DFT results

According to HSE06, vanadium (V, which isn't a vacancy) on Si's site in β-Si3N4 (space group P63/m) (charge -1, spin 1, about Cs symmetry, nucleus: V with 4 N at 1.88 to 1.94 Å, part of the defect and with the most spin) (remark: not checked against measurements) has a ⁵¹V quadrupolar coupling constant of 1.93 MHz and an EFG asymmetry (Vxx − Vyy)/Vzz of 0.12.